At the DD-PBE0 on HSE06 geometries level, Mg at the Si position in β-Si₃N₄ in No. 176 (charge 0, spin 1, about Cs symmetry, nucleus: N with 3 Si at 1.74 to 1.77 Å, 2.84 Å from the atom with the most spin, mean of 2 alike) shows an isotropic part of the nitrogen-14 hyperfine tensor of 3.08 MHz, a nitrogen-14 anisotropic hyperfine parameter (A∥ − a)/2 of 2.49 MHz, a ¹⁴N quadrupole coupling constant e²qQ/h of -1.49 MHz and a Voronoi spin population of the atom of 0.086 electrons. At the r2SCAN on HSE06 geometries level, P at the N position in wurtzite GaN in No. 186 (charge +1, spin 1/2, about C1 symmetry, nucleus: N with 4 Ga at 1.92 to 1.97 Å, 3.22 Å from the atom with the most spin) (remark: in a test radical the isotropic part was over 25% off the all-electron value) shows an isotropic part of the nitrogen-14 hyperfine tensor of 6.89 MHz and a nitrogen-14 anisotropic hyperfine parameter (A∥ − a)/2 of 4.32 MHz. According to PBEsol on HSE06 geometries, Cl at the N position in w-AlN (charge -1, spin 1/2, about Cs symmetry, nucleus: N with 4 Al at 1.87 to 1.92 Å, 3.65 Å from the atom with the most spin, mean of 2 alike) has an isotropic part of the nitrogen-14 hyperfine tensor of 12.7 MHz, a nitrogen-14 anisotropic hyperfine parameter (A∥ − a)/2 of 1.03 MHz, a ¹⁴N quadrupole coupling constant e²qQ/h of 0.28 MHz and a Voronoi spin population of the atom of 0.029 electrons. At the PBEsol on HSE06 geometries level, H at an interstitial site paired with a N-on-O antisite in Si₂N₂O in No. 36 (charge +1, spin 1/2, about Cs symmetry, nucleus: N with 3 Si at 1.70 to 1.74 Å, 2.7 Å from the atom with the most spin, mean of 2 alike) shows an isotropic part of the nitrogen-14 hyperfine tensor of 6.12 MHz, a nitrogen-14 anisotropic hyperfine parameter (A∥ − a)/2 of 6.62 MHz, a ¹⁴N quadrupole coupling constant e²qQ/h of -1.14 MHz and a Voronoi spin population of the atom of 0.130 electrons.